DFT results

L21 MnCo$_2$Si / DFT (PBE) (remark: doubtful) / DOS within ~0.2 eV of E$_F$ 0.288 states/eV per atom / near-E$_F$ spin polarization 98.51 %
Mg$_4$S$_2$SeTe (P3m1, trigonal), neutral Mg vacancy (VMg) (next to 3 S and 1 Te), 32-atom cell, from the pure elements / SevenNet-l3i5 (machine-learned potential) / defect formation enthalpy ΔH$_f$ 3.93 eV
cubic strontium titanate (Pm$\bar{3}$m, cubic) / WC / calculated maximum bandgap in the neighbourhood of the Fermi energy 1.851 eV / calculated HOMO-LUMO gap 1.851 eV [experiment: band gap = 3.2 eV (298 K)]
HfPtS$_4$ (P2/m, monoclinic) / PBE+D3(BJ) / mean interlayer distance 5.629 Å
BaSrHf2O6 (I-42m, No. 121) / HSE06@PBE / calculated band-gap energy 5.63 eV
MgHg$_2$ (C2/m, monoclinic), (001) surface plane, 13.5 Å film / DFT (PBEsol) / DOS within ~0.2 eV of E$_F$ 0.358 states/eV per atom
SrRuO$_3$ (SRO) (Imma, orthorhombic), F-on-O substitution (FO) (5-fold site), 1 in 18 / r2SCAN+D3(BJ)-ATM / DOS within ~0.4 eV of E$_F$ 0.303 states/eV per atom / near-E$_F$ spin polarization -85.18 % / M$_{tot}$ per cell 11 μB / highest spin magnetic moment among all atomic sites 1.109 μB
MgZn$_3$S$_2$Se$_2$ (P3m1, trigonal) / r2SCAN+D3(BJ)-ATM (remark: doubtful: it includes the strain energy of another functional's geometry) / ΔH$_f$ -1.05 eV/atom
BiSbSe$_2$Te (R$\bar{3}$m, rhombohedral), two-dimensional structure, 1 layer / TPSS / ionization potential 5.65 eV
L12 trinickel silicide, Sn-on-Si substitution (SnSi), 1 in 8 / DFT-LDA (remark: doubtful: it includes the strain energy of another functional's geometry) / ΔE$_{sub}$ 1.90 eV
MgZnO$_2$ (C2/m, monoclinic), neutral Zn vacancy (VZn), 48-atom cell / DFT (PBEsol) (remark: doubtful: the moment doesn't fit the electron count, so bands are partly filled on this k-mesh) / M$_{tot}$ per cell 0.864 μB / highest spin magnetic moment among all atomic sites 0.080 μB
GaAl$_5$N$_4$As$_2$ (P3m1, trigonal), neutral N vacancy (VN) (site 3 of 4), 36-atom cell, from the pure elements / DFT (PBE) / defect formation enthalpy ΔH$_f$ 1.69 eV
K$_3$Na$_2$Cl$_5$ (Immm, orthorhombic) / HSE06@PBE / calculated smallest valence-to-conduction band gap at the same k-point 6.392 eV
Ge$_2$BiSb$_3$Te$_8$ (Pm, monoclinic) / DFT (PBE) / mean atomic volume 31.4 Å³ per atom
CuAu-I-type NiMn, (110) surface plane, 8.2 Å film / DFT (PBE) / DOS within ~0.2 eV of E$_F$ 0.676 states/eV per atom / near-E$_F$ spin polarization -37.89 % / highest spin magnetic moment among all atomic sites 3.755 μB
Na$_2$PS$_3$ (C2/m, monoclinic), (110) surface plane, 11.1 Å film / DFT (PBE) (remark: doubtful: it includes the strain energy of another functional's geometry) / surface formation energy 0.15 J/m²
half-Heusler HfNiSi, (110) surface plane, 8.1 Å film / DFT (PBEsol) / average nearest-neighbor distance 2.383 Å / film thickness measured between the outermost atomic centers 6.159 Å / minimum distance between any two atoms 2.321 Å
CuPt-ordered Ga$_2$PAs, (11$\bar{2}$0) surface plane, 6.0 Å film / DFT (PBE) / ionization potential 4.82 eV
YOCl, sheet / HSE06@PBE / CBM depth below vacuum 1.73 eV
CuAlW$_2$O$_8$ (C2/c, monoclinic) / DFT (PBEsol) / electron effective mass 1.53 m_0
Cl2P2TiZr (No. 25), free-standing 2D crystal, layer count 2 / PBE+D3(BJ) / DOS within ~0.2 eV of E$_F$ 0.148 states/eV per atom
BN (boron nitride) (P$\bar{6}$m2, hexagonal), two-dimensional structure, 4 layers / DFT-LDA (remark: doubtful) / CBM depth below vacuum 1.99 eV [experiment: BN (cubic, F-43m): electron affinity = -0.3 eV]
IrCo$_3$ (P$\bar{6}$m2, hexagonal) / revPBE / mean atomic volume 12.4 Å³ per atom
Al$_2$AsP (P3m1, trigonal), neutral Al vacancy (VAl) (next to 1 As and 3 P), 32-atom cell / DFT (PBE) (remark: doubtful: the moment doesn't fit the electron count, so bands are partly filled on this k-mesh) / calculated maximum bandgap in the neighbourhood of the Fermi energy 1.197 eV / calculated HOMO-LUMO gap 0.000 eV
LaSbO$_4$ (lanthanum orthoantimonate) (Pbcn, orthorhombic), (100) surface plane, 8.1 Å film / PBE0@PBE / CBM depth below vacuum 3.43 eV
Ni$_2$Cu$_3$ (C2/m, monoclinic), (100) surface plane, 3.6 Å film / DFT-LDA / DOS within ~0.2 eV of E$_F$ 1.249 states/eV per atom
Ga3AlP2As2 (Cm), (010) surface, 3.9 Å film / r2SCAN meta-GGA / calculated smallest valence-to-conduction band gap at the same k-point 2.288 eV
ScYO3 (C2/m), neutral Y vacancy, 30-atom cell / DFT (PBE) / M$_{tot}$ per cell 3 μB / highest spin magnetic moment among all atomic sites 0.621 μB
Hf$_2$RuNi (P4/mmm, tetragonal), (110) surface plane, 6.8 Å film / DFT (PBE) / DOS within ~0.2 eV of E$_F$ 0.764 states/eV per atom
BaSrO$_2$, (11$\bar{2}$0)-oriented film, about 8 Å thick ({110} on the underlying cubic axes), with Ca for the outermost Ba / r2SCAN meta-GGA / calculated band-gap energy 2.41 eV
TaNbC$_2$ (C2/m, monoclinic) / SevenNet-l3i5 (machine-learned potential) / lowest zone-center optical phonon frequency (negative if imaginary) 80.63 cm⁻¹
TaVP$_2$ (Imm2, orthorhombic), (100) surface plane, 6.4 Å film / DFT (PBE) / workfunction 4.76 eV